First-principles data

compound & space group & functional & result \\
\hline
Co$_{3}$Rh & Pmm2, #25 & r²SCAN & V$_{zz}$(Rh) 1.65 ×10²¹ V/m²; quadrupole asymmetry parameter for rhodium 0.24 \\
Sr2AgSb & Amm2 & r2SCAN+rVV10 & V$_{zz}$(Ag) 13.5 ×10²¹ V/m²; quadrupole asymmetry parameter for silver 0.25; V$_{zz}$(Sb) -12.0 ×10²¹ V/m²; quadrupole asymmetry parameter for antimony 0.13; absolute value of the nuclear quadrupole coupling constant of antimony 158 MHz; highest ν$_{NQR}$(Sb) 47.2 MHz \\